## amorphous InGaZnO4 (cooled at 3 K/ps), O atom (bonded to 3 In and 1 Ga; 3.01 Å from the defect) at an O vacancy (charge +2; the missing O was bonded to 1 Ga and 2 Zn; nearest metals Ga at 2.0 Å, Zn at 2.1 Å, Zn at 2.7 Å, Ga at 3.1 Å and Ga at 3.1 Å)
r2SCAN results
remark: such values missed their lab check; a learned potential made the glass; the structure isn't a minimum in HSE06; includes a lasting rearrangement of the glass
C_Q (e²qQ/h) of ¹⁷O: -2.22 MHz
asymmetry η_Q of the quadrupole coupling tensor: 0.72

## α-quartz silicon dioxide [#154], O_i-Zr_Si associate, charge +2, spin 1, about C1 symmetry, nucleus: O with 2 Si at 1.57 to 1.65 Å, 3.31 Å from the atom with the most spin
HSE06 results
p-projected spin magnetization within the atom's PAW sphere: 0.011 electrons